compound & case & method & remark & log10 of the reverse rate constant in s⁻¹ at 300 °C, per site at unit coverages \\
\hline
elementary step Si$_2$H$_6$_ad → 2 SiH$_3$_ad on Mo(110) with a Br precoverage of 3.6 × 10¹⁴ atoms/cm² & 1.12 nm² surface supercell & harmonic transition-state theory on optB88-vdW//rev-vdW-DF2 & the same calculation in rev-vdW-DF2 missed its lab check on clean surfaces' barriers; an adsorbed state may be short-lived; the barrier may be far too high, as the path may not begin at the reactant's lowest pose; only an estimate, as no saddle converged & 5.5 \\
dissociation of Ru(cyclo[CH$_2$CHCHCHCHCH])(C$_6$H$_6$)* into Ru(C$_6$H$_6$)* and cyclo[CH$_2$CHCHCHCHCH]* on Al/Ru-terminated RuAl(110) & - & harmonic transition-state theory on rev-vdW-DF2 & this method missed its lab check on barriers & -0.4 \\
O$_2$* splitting into 2 O* on Ru(10$\bar{1}$5) precovered with 1.2 dmpd per nm² & 1.69 nm² cell, dmpd: 2,4-dimethylpentadienyl & harmonic transition-state theory on r2SCAN+rVV10//rev-vdW-DF2 & the same calculation in rev-vdW-DF2 missed its lab check on clean surfaces' barriers & -20.3 \\
elementary step TiBr$_4$(ads) + SiI$_3$(ads) → TiBr$_3$(ads) + SiBrI$_3$(ads) on Si-terminated C49 TiSi$_2$(021) (a < c < b axis setting) & - & harmonic transition-state theory on optB88-vdW//rev-vdW-DF2 & the same calculation in rev-vdW-DF2 missed its lab check on barriers; the surface itself rearranges; close to its periodic image, so may depend on the cell's size; only an estimate, as no saddle converged; further bonds break past the saddle & 6.8 \\
the reaction O2* → 2 O* on Rh(211) precovered with 7.5 O per nm² & 1.07 nm² cell & harmonic transition-state theory on optB88-vdW//rev-vdW-DF2 & the same calculation in rev-vdW-DF2 missed its lab check on clean surfaces' barriers; the layer rearranges into a higher form than its reference, and a lower one may exist; no saddle, as the path falls straight to the products & 0.5 \\
the reaction SiH4* → SiH3* + H* on Si-terminated tetragonal WSi2(112) precovered with 16.9 F per nm² & 1.24 nm² cell & harmonic transition-state theory on rev-vdW-DF2 & this method missed its lab check on clean surfaces' barriers; the surface itself rearranges; the layer rearranges into a lower form than its reference; the layer rearranges into a higher form than its reference, and a lower one may exist; the layer has a lower arrangement that the search missed; may include a further rebuilding of the surface & -0.2 \\
cleavage of SiH$_2$I$_2$* into SiHI$_2$* + H* on a tetragonal MoSi$_2$(112) slab terminated by Si and pre-covered by 4.0 PF$_3$ per nm² & 1.24 nm² surface supercell & harmonic transition-state theory on RPBE//rev-vdW-DF2 & the surface itself rearranges; the layer rearranges into a lower form than its reference; an adsorbed state may be short-lived; the layer has a lower arrangement that the search missed; the search may have missed a lower arrangement of the layer; only an estimate, as no saddle converged; may be too fast, as any rise to the separated fragments isn't counted & -3.4 \\